DFT results

alpha-tin monoxide, iron at the tin position ($\mathrm{Fe_{Sn}}$), Δμ$_{i}$ = 0 for all elements, relative to the elemental phases by DFT-HSE06 (remark: an unsure finite-size correction; a hybrid suits this metal reservoir poorly; not checked against measurements) => formation energy for E$_{F}$ in the middle of the band gap -0.34 eV, ground-state defect charge for E$_{F}$ − E$_{V}$ = E$_{g}$/2 0.00 e, formation energy at the VBM for charge state 0 -0.34 eV
gas-phase ion-pair dissociation e⁻ + W(O)H$_{2}$ → W(O)H⁺ + H⁻ + e⁻ by CCSD(T)//ωB97X-D3(BJ) (remark: not checked against measurements; some of this molecule's thresholds have a large triples correction) => thermochemical threshold at 0 K 10.40 eV
gaseous hafnium tetrabromide (HfBr4), Br atom (bonded to Hf; one of 4 alike), isolated gas-phase molecule by RPBE ΔSCF on r2SCAN+rVV10 geometries (remark: its lab check passed, but lacked some of these elements) => Br 3d5/2 CEBE (vs. vacuum, calibrated to one measured line) 76.09 eV, Br 3d5/2 core-level shift (CLS) from the line of Br bound to H in gas-phase HBr -1.27 eV
non-crystalline SiO$_{2}$ with 4.1 surface OH groups per square nanometer, MoO2Cl2 adsorbed on a full inhibitor layer of 2,2,6,6-tetramethyl-3,5-heptanedione (enol) (bound by Hthd + OH* → C11H19O2* + H2O; 1.4 per nm²), less one molecule per cell,, 1.45 nm² surface unit cell by r2SCAN+rVV10 (remark: not checked against measurements; one patch of a glass that a learned potential made; the slab has a lower form) => adsorption energy for molecular (undissociated) adsorption, negative if favorable -0.97 eV
tetragonal (P42/nmc) HfO$_{2}$ with uncompensated O vacancies on 1.56% of the O sites, epitaxially constrained to the polar phase's +2% biaxially strained (111) plane, in its own most stable orientation, Hf$_{32}$O$_{63}$ cell by DFT-r2SCAN (remark: the same calculation in r2SCAN+rVV10 missed its lab check; the tetragonal cell is distorted, and is tetragonal only on average) => mean static dielectric constant at fixed strain 34.6, static permittivity normal to the film at fixed strain, with its fourfold axis at about 55° to the film's normal 26.8, lowest eigenvalue of the clamped static dielectric tensor 17.4, intermediate principal value of the clamped static dielectric tensor 30.2, highest principal static k value at fixed strain 56.0
low-density amorphous InGaZnO$_{4}$ (5.24 g/cm³), In atom (bonded to 5 O; 3.43 Å from the defect) at an O vacancy holding one H (charge -1; as H on metal; the missing O was bonded to 2 In and 1 Zn; nearest metals In at 1.6 Å, In at 1.8 Å, Zn at 2.2 Å, Zn at 2.6 Å and In at 3.4 Å) by DFT-r2SCAN (remark: such values missed their lab check, which had only other elements; a learned potential made the glass; metals trap two of the electrons, and in HSE06 such forms are almost never as stable as charge +1) => ¹¹⁵In quadrupolar coupling constant C_Q 105 MHz, electric field gradient asymmetry parameter 0.08
zinc-blende Ge$_{0.5}$Si$_{0.5}$ (#216), cobalt at the silicon position ($\mathrm{Co_{Si}}$) by DFT-r2SCAN => number of unpaired electrons in the +1 charge state 0.0, number of unpaired electrons in the 0 charge state 1, number of unpaired electrons in the -1 charge state 2, on-site magnetic moment of Co in the 0 charge state, integrated over the PAW sphere 1.22 μB, on-site magnetic moment of Co in the -1 charge state, integrated over the PAW sphere 1.60 μB
Ru(2 ML)/Rh(111) (pseudomorphic) by DFT-PBEsol (remark: the added element's arrangement is assumed) => work function 5.03 eV
argutite (germanium dioxide), carbon at the germanium position ($\mathrm{C_{Ge}}$) by DFT-HSE06 (remark: the host's gap may be too narrow) => (4+/3+) level relative to the valence band maximum 0.44 eV, (4+/3+) level's depth below the conduction band minimum 3.36 eV, (+/0) level relative to the valence band maximum 0.72 eV, (+/0) level's depth below the conduction band minimum 3.08 eV
amorphous In-Ga-Zn oxide (In:Ga:Zn = 3:1:2), O atom (neighbours Zn at 1.98 Å (which has 4 O), Ga at 2.01 Å (5 O), In at 2.14 Å (5 O), In at 2.37 Å (4 O); 2.31 Å from the defect) at an O vacancy holding one H (charge -1; as H on metal; the missing O was bonded to 2 In and 2 Zn; nearest metals In at 1.3 Å, In at 1.7 Å, In at 2.8 Å, Zn at 3.8 Å and Ga at 3.8 Å) by HSE06 ΔSCF on r2SCAN geometries (remark: not checked against measurements; a learned potential made the glass; metals trap two of the electrons, and in HSE06 such forms are almost never as stable as charge +1; without the cell's charged background, about 0.2 eV higher per unit of positive charge) => O 1s core-level shift (CLS) from the mean O binding energy in the pristine film -0.90 eV
EtI adsorbed on β-Si3N4(0001) with 6.0 F and 6.0 NH per nm², coverage 0.67 per nm², intact by RPBE-D3//r2SCAN+rVV10 (remark: not checked against measurements) => adsorption energy E$_{ads}$ (negative = exothermic) -0.43 eV
amorphous phase of In-Ga-Zn-O with 3:1:1 cation stoichiometry, O atom (bonded to 3 In; 2.94 Å from the defect) at an O vacancy holding one H (charge +1; as H on metal; the missing O was bonded to 1 In and 3 Zn; nearest metals Zn at 2.0 Å, Zn at 2.1 Å, Zn at 2.4 Å, In at 2.5 Å and In at 3.0 Å) by DFT-r2SCAN (remark: such values missed their lab check; a learned potential made the glass) => C_Q (e²qQ/h) of ¹⁷O 4.99 MHz, electric field gradient asymmetry parameter 0.53